Simulation summary

BEEF-vdW (VASP) run on O adsorbed on monolayer Pt on Ru(0001) after exposure to 3 L of O₂ at 350 K finished: differential E_ads(O) at final coverage = -0.305 eV, E_ads,avg(O) = -0.247 eV
BEEF-vdW (VASP) run on oxygen on W(110), after 3 L of O2 at 300 K finished: differential E_ads(O) at final coverage = -3.60 eV, E_ads,avg(O) = -3.88 eV